Simulation summary

Zr4Ga2BC (space group No. 10) by HSE06 (remark: doubtful: it includes the strain energy of another functional's geometry) -> mixing enthalpy with respect to R-3m Zr2GaC and R-3m Zr2GaB -2.575 meV atom⁻¹
Ir2CoZn(100) slab (space group No. 119), 3.7 Å thin film by r²SCAN -> average DOS within approximately ±0.2 eV of the Fermi level 0.765 states/eV per atom, spin polarisation near the Fermi level 25.88 %, maximum spin magnetic moment on a single atom 1.950 μ_B
MgAu4CuAl2 (space group No. 166), neutral O(i) defect, 32 atoms per supercell by r²SCAN -> maximum host-atom displacement Δr_max 0.775 angstrom
Zr6NO2 (space group No. 58) by LDA -> average DOS within approximately ±0.4 eV of the Fermi level 0.618 states/eV per atom
GaNbO4 (space group P2/c), (001) surface, 7.4 Å film by HSE06 -> calculated energy band gap 4.27 eV
Mn3FeS6 (space group R-3), Ni substituting for Mn (site 1 of 2), 1 in 9 by BEEF-vdW -> average DOS within approximately ±0.4 eV of the Fermi level 0.690 states/eV per atom, spin polarisation near the Fermi level -33.18 %, net spin magnetization integrated over the cell 25.84 μ_B, maximum spin magnetic moment on a single atom 2.773 μ_B
Ni3Ag6Sb2 (space group No. 12) by GGA-PBEsol -> density ρ 10.10 g cm⁻³, avg. NN distance r_NN 2.702 angstrom, a-axis length 8.589 angstrom, lattice parameter b 4.018 angstrom, unit-cell edge length c 10.67 angstrom, conventional unit cell angle β 107.7 deg
YAgSe2(100) slab (space group No. 113), 6.6 Å thin film by TASK -> EA 3.12 eV